First-principles data

| compound | method | remark | segregation energy relative to the same defect in bulk RuAl (negative = favourable) [eV] |
|---|---|---|---|
| diffusion of the pair of substitutional S and a vacancy on Ru sites along the Σ5 (310)[001] symmetric tilt grain boundary in CsCl-type RuAl | PBEsol | not checked against measurements; may depend on the cell's width; the defect's lowest form includes an antisite, and might come apart | -2.52 |